First-principles data

| Compound | System | Method | Remark | Tc contribution to the conduction band minimum [%] | Exchange splitting of the conduction band minimum (minority minus majority spin) [eV] |
|---|---|---|---|---|---|
| 2H-phase WSe$_2$ (P63/mmc) with 4.17% Tc-for-W substitution (dopant concentration 6.7×10²⁰ cm⁻³) | bulk, supercell with neutral dopants, fixed undoped r2SCAN+rVV10 lattice, Wyckoff site symmetry mm2, spin-orbit coupling omitted | LAK on r²SCAN+rVV10 geometries | not checked against measurements; another form is close in energy, and other methods may prefer it | 6.9 | -0.065 |